Simulation summary

Q: What does PBE0-D3(BJ)/SMD//B3LYP-D4 give for the Ti(OH)$_3$-OSi(OH)$_3$ + OH⁻ reaction in water (Ti–O bond breaking, Ti silicate cluster model) (3 more waters included explicitly, 1 mol dm⁻³ etchant, proceeds by hydrolysis) (remark: this method missed its lab check; the vibrations don't confirm a saddle; includes the metal's uptake of water; the metal may hold too few waters; forms with a further bridge, which can be much lower, were left out)?
A: The Gibbs free energy of activation for Ti–O bond cleavage at 25 °C relative to the separated reactants is -17.6 kJ/mol.

Q: What does PBE0-D3(BJ)/SMD//B3LYP-D4 give for the cleavage of the In–N bond by aqueous OH⁻ in the In(OH)$_2$(H$_2$O)-NHIn(OH)$_2$(H$_2$O) cluster model of InN (3 more waters included explicitly, 1 mol dm⁻³ etchant, proceeds by hydrolysis) (remark: this method missed its lab check; includes the metal's uptake of water; the metal may hold too few waters; forms with a further bridge, which can be much lower, were left out)?
A: The Gibbs energy of the transition state relative to the separated reactants (In-N breaking and H transfer, 25 °C) is 19.1 kJ/mol.

Task: estimate the ωB97M-V/C-PCM//B3LYP-D4 result for Si–Ge bond oxidation by aqueous H$_2$O$_2$/HCl in the Si(GeH$_3$)$_3$-GeH$_3$ cluster model of SiGe (concerted oxidation pathway, 3 extra explicit waters, 1 mol L⁻¹ pre-associated etchant) (remark: this method missed its lab check; probably too high, as this functional overestimates saddles with a long O-O bond).
Answer: Gibbs energy of the transition state relative to the separated reactants (Si-O forms, Ge-O forms, Si-Ge breaks, O-O breaks and 2 H transfers, 25 °C) 156.7 kJ/mol

Q: What does LC-ωPBE-D3(BJ)/SMD//B3LYP-D4 give for hydrolysis of the Y–O bond in the Y$_2$O$_3$ cluster model Y(OH)F(H$_2$O)-OY(OH)$_2$(H$_2$O) by H2O in aqueous solution (hydrolyzed in pure water, 3 more waters included explicitly) (remark: this method missed its lab check; includes the metal's uptake of water; the metal may hold too few waters; forms with a further bridge, which can be much lower, were left out)?
A: The Gibbs free energy of activation for Y–O bond cleavage at 25 °C relative to the separated reactants is -34.5 kJ/mol and the G(product complex) − G(separated reactants) at 25 °C is -48.7 kJ/mol.

Q: What does LC-ωPBE-D3(BJ)/SMD//B3LYP-D4 give for the aqueous cleavage of the Zr-N bond of Zr(OH)3-NHZr(OH)3 (a cluster model of the oxidised surface of a nitride of Zr) by acid hydrolysis with H3O⁺ (3 further explicit waters, etchant at 1 mol/L, hydrolysis) (remark: this method missed its lab check; includes the metal's uptake of water; the metal may hold too few waters; forms with a further bridge, which can be much lower, were left out)?
A: The Gibbs free energy of activation for Zr–N bond cleavage at 25 °C relative to the separated reactants is -118.4 kJ/mol and the G(product complex) − G(separated reactants) at 25 °C is -226.2 kJ/mol.

Task: estimate the PBE0-D3(BJ)/SMD//B3LYP-D4 result for the aqueous oxidation of the Si-H bond of SiH(GeH3)2-H (a cluster model of SiGe) by peracetic acid (3 further explicit waters, etchant at 1 mol/L, one-step oxidation) (remark: this method missed its lab check).
Answer: free-energy barrier relative to infinitely separated reactants, Si-O forms, H-O forms, Si-H breaks, O-O breaks, H transfer, 25 °C 121.1 kJ/mol

Task: estimate the ωB97M-V/SMD//B3LYP-D4 result for H$_3$O⁺-assisted hydrolysis of WO$_2$(OH)–OWO$_2$OH (a cluster mimicking WO$_3$) at the W–O bond in water (no further explicit waters, etchant at 1 mol/L, hydrolysis) (remark: this method missed its lab check; in ωB97M-V/SMD it lies below a neighboring minimum, so is no barrier from that side; includes the metal's uptake of water; the metal may hold too few waters; with so few waters the separated reactants lie too high, so the etchant seems too reactive; forms with a further bridge, which can be much lower, were left out).
Answer: Gibbs free energy of activation for W–O bond cleavage at 25 °C relative to the separated reactants 18.0 kJ/mol

Task: estimate the ωB97M-V/SMD//B3LYP-D4 result for the GeH$_2$(SiH$_3$)-H cluster modelling SiGe, with its Ge-H bond oxidized by H$_2$O$_2$ + F⁻ in aqueous solution (concerted oxidation pathway, 3 extra explicit waters, 1 mol L⁻¹ pre-associated etchant) (remark: this method missed its lab check; probably too high, as this functional overestimates saddles with a long O-O bond).
Answer: free-energy barrier relative to infinitely separated reactants, Ge-O forms, H-O forms, Ge-H breaks, O-O breaks, H transfer, 25 °C 164.9 kJ/mol

Q: What does PBE0-D3(BJ)/SMD//B3LYP-D4 give for Ge–Ge oxidation by H$_2$O$_2$(aq) in the GeH$_2$(GeH$_3$)-GeH$_3$ cluster model of Ge (+3 explicit H2O, 1 M etchant, 1-step oxidation) (remark: this method missed its lab check)?
A: The transition-state Gibbs free energy relative to separated reactants, formation of 2 Ge-O bonds with Ge-Ge and O-O cleavage at 25 °C is 167.7 kJ/mol.

Q: What does PBE0-D3(BJ)/SMD//B3LYP-D4 give for the Ge–H oxidation reaction between the germanium model cluster GeH(GeH$_3$)$_2$-H and Cl$_2$ in water (+3 explicit H2O, 1 M etchant, 1-step oxidation) (remark: this method missed its lab check; no saddle was found, so a constrained structure stands in for it)?
A: The Gibbs energy of the transition state relative to the separated reactants (Ge-Cl forms, H-O forms, Ge-H breaks, Cl-Cl breaks and H transfer, 25 °C) is 24.2 kJ/mol.

Task: estimate the r²SCAN-D4/SMD//B3LYP-D4 result for the aqueous oxidation of the Si-H bond of SiH(SiH3)2-H (a cluster model of silicon) by H2O2 with HF (3 further explicit waters, etchant at 1 mol/L, its parts already together, one-step oxidation) (remark: this method missed its lab check).
Answer: free energy barrier from the separated reactants at 25 °C for forming Si–O and H–O bonds and breaking Si–H and O–O bonds with transfer of 4 H 103.6 kJ/mol

Q: What does r²SCAN-D4/SMD//B3LYP-D4 give for the wet-chemical oxidation by aqueous ClO⁻ of the Si-Si bond of SiF$_2$-Si on a Si(100)-like edge of a 10-atom Si cage cluster passivated with H (+3 explicit H2O, 1 M etchant, 1-step oxidation) (remark: this method missed its lab check; in ωB97M-V/SMD it lies below a neighboring minimum, so is no barrier from that side)?
A: The Gibbs energy of the transition state relative to the separated reactants (2 Si-O bonds form, Si-Si breaks and O-Cl breaks, 25 °C) is 30.7 kJ/mol.

Task: estimate the PBE0-D3(BJ)/SMD//B3LYP-D4 result for the aqueous reaction of the OH⁻ ion with NbO(OH)2-NHNbO(OH)2 (a model cluster for the oxidised surface of niobium nitride) that breaks the Nb–N bond (3 additional explicit water molecules, 1 M etchant, hydrolysis) (remark: this method missed its lab check; includes the metal's uptake of water; the metal may hold too few waters; forms with a further bridge, which can be much lower, were left out).
Answer: Gibbs free energy of activation for Nb–N bond cleavage at 25 °C relative to the separated reactants -69.7 kJ/mol and G(product complex) − G(separated reactants) at 25 °C -140.5 kJ/mol

Q: What does LC-ωPBE-D3(BJ)/SMD//B3LYP-D4 give for the aqueous cleavage of the Ge-O bond of Ge(GeH3)3-OGeH3 (a cluster model of germanium's native oxide) by H2O2 (keeping its O-O bond) (3 extra explicit H2O, [etchant] = 1 M, direct route, no adduct) (remark: this method missed its lab check; no saddle was found, so a constrained structure stands in for it)?
A: The Gibbs energy of the transition state relative to the separated reactants (Ge-O forms and Ge-O breaks, 25 °C) is 108.8 kJ/mol.

Q: What does LC-ωPBE-D3(BJ)/SMD//B3LYP-D4 give for hydrolysis of the Ta–O bond in the Ta$_2$O$_5$ cluster model TaO(OH)$_2$-OTaO(OH)$_2$ by H2O in aqueous solution (hydrolyzed in pure water, 2 more waters included explicitly) (remark: this method missed its lab check; in ωB97M-V/SMD it lies below a neighboring minimum, so is no barrier from that side; includes the metal's uptake of water; the metal may hold too few waters; forms with a further bridge, which can be much lower, were left out)?
A: The Gibbs free energy of activation for Ta–O bond cleavage at 25 °C relative to the separated reactants is -16.4 kJ/mol.